| crystal | space group | functional | remark | harmonic average of the effective mass of holes over crystal directions [mₑ] |
|---|---|---|---|---|
| SrSiCl6 | Fm-3m | GLLB-SC | doubtful | 2.724 |
| BaLaAlO4 | I4mm | DFT (r2SCAN) | doubtful | 1.271 |